formula & case & theory & result \\
\hline
layered hexagonal ZnS alloyed with Ca (33.3% of the cation sublattice), flat layers imposed & stress-free, one quasi-random Zn32Ca16S48 cell & r2SCAN+rVV10 & ECN of Zn 3.6; average bond distance of Zn to its bonded neighbors 2.359 angstrom; ECN of Ca 4.8; average bond distance of Ca to its bonded neighbors 2.716 angstrom; ECN of S 3.6; average bond distance of S to its bonded neighbors 2.438 angstrom \\
layered hexagonal ZnO alloyed with Cd (8.33% of the cation sublattice), flat layers imposed & clamped to the wurtzite phase's (0001) plane at -2% biaxial strain, one quasi-random Zn44Cd4O48 cell & r2SCAN+rVV10 & ECN of Zn 3.4; average bond distance of Zn to its bonded neighbors 1.888 angstrom; ECN of Cd 4.3; average bond distance of Cd to its bonded neighbors 2.171 angstrom; ECN of O 3.2; average bond distance of O to its bonded neighbors 1.892 angstrom \\
B3-type ZnS with Ca at 25% cation-site occupancy & stress-free, one quasi-random Zn36Ca12S48 cell & r2SCAN+rVV10 & ECN of Zn 4.0; average bond distance of Zn to its bonded neighbors 2.345 angstrom; ECN of Ca 4.1; average bond distance of Ca to its bonded neighbors 2.684 angstrom; ECN of S 3.6; average bond distance of S to its bonded neighbors 2.384 angstrom \\
ZnO in the flat-layer P6_3/mmc-type hexagonal structure (planarity imposed), with Na on 8.33% and In on 8.33% of cation sites & stress-free, one quasi-random Zn40Na4In4O48 cell & r2SCAN+rVV10 & ECN of Zn 4.3; average bond distance of Zn to its bonded neighbors 2.027 angstrom; ECN of Na 4.9; average bond distance of Na to its bonded neighbors 2.226 angstrom; ECN of In 4.9; average bond distance of In to its bonded neighbors 2.105 angstrom \\
zinc blende ZnO with La on 8.33% of the cation sites and compensating vacancies on 4.17% of the cation sites & stress-free, one quasi-random Zn42La4O48 cell & r2SCAN+rVV10 & ECN of Zn 4.0; average bond distance of Zn to its bonded neighbors 1.968 angstrom; ECN of La 4.8; average bond distance of La to its bonded neighbors 2.371 angstrom; ECN of O 3.6; average bond distance of O to its bonded neighbors 1.975 angstrom \\